Q: What does r²SCAN ΔSCF on r²SCAN+rVV10 geometries give for a Zr atom (in C12H34N4Zr; bonded to 4 N, and to O of the surface) of reacted Zr(NEtMe)4 (turned into C12H34N4Zr (with H2 from the slab, on O)) on a-SiO2 with OH coverage of 4.1 nm⁻² (surface coverage 0.69 nm⁻²) (remark: its lab check passed, but had no case like this; one small patch, and a learned potential made the glass; the surface is metastable, as it has a lower form; its calibration, in a metal, may not carry over; other products may be lower; less sure for a transition metal in a compound)?
A: The Zr 3d5/2 core-electron binding energy (CEBE) from the adsorbate-free substrate's vacuum level on a scale anchored to one measured line is 187.03 eV.

Task: estimate the HSE06 ΔSCF on r²SCAN+rVV10 geometries result for a Si atom (bonded to F and 3 C) of intact adsorbed SiMe3F on pristine p(2×2)-reconstructed Si(100) with buckled dimers (surface coverage 0.85 nm⁻²) (remark: not checked against measurements; at best metastable, as a reacted form is lower; less sure, as electrons probably drifted into a level that the hole pulls down).
Answer: core-level Si 2p3/2 binding-energy shift (relative to Si bonded to F and 3 C in gaseous SiMe3F) 0.28 eV